{"compound": "Li2TlMnBr6", "space_group": "P-1, No. 2", "method": "WC", "largest spin moment on one atom [μB]": 3.765}